Ni impurity at a Σ19 [1-10](331) symmetric tilt GB in fcc Cu, most open Cu substitutional site, solute coverage 1/1.11 nm⁻² / r2SCAN (remark: this method missed its lab check) / ΔE_seg (bulk Cu substitutional reference, negative = exothermic segregation): 0.09 eV